First-principles data

formula  space group  case  functional  ionization potential (IP) [eV]
CsTa3O12Se2(0001) surface  P-3m1, no. 164  terminated by half a plane of Cs, with 3 O beneath, from the bulk band edges  r2SCAN  5.6
CuCoO3 (copper cobalt oxide)  R-3, no. 148  (0001) facet, Cu-terminated, with 3 O beneath, from the bulk band edges  HSE06  6.8